Computed values

Task: estimate the PET-OMat-S (machine-learned potential) result for Sn₂ZnNa₆ (#12) (+3.6% (010) biaxial strain).
Answer: ΔE vs. the undeformed cell 7.461 meV/atom and average in-plane stress (tensile positive) 1.094 GPa

Task: estimate the DFT (PBEsol) result for Ru₃W₃P₂ (#6).
Answer: volume 14.2 Å3/atom

Q: What does SevenNet-0 (machine-learned potential) give for Mn₂LiInO₄ (#25)?
A: The G_VRH is 52.01 GPa, the VRH Young's modulus is 136.2 GPa, the Poisson's ratio (Hill) is 0.309, the longitudinal sound velocity v_l (polycrystalline) is 5.887 km s⁻¹, the speed of sound (shear waves, polycrystal) is 3.093 km s⁻¹ and the θ_D^el is 459.1 K.

Q: What does DFT (r2SCAN) give for TaN (#194) (constrained to the TcN lattice)?
A: The electronic DOS in a window of about ±0.2 eV centered on the Fermi energy is 0.223 states/eV per atom and the Fermi velocity averaged over the Fermi surface is 5.412 10⁵ m/s.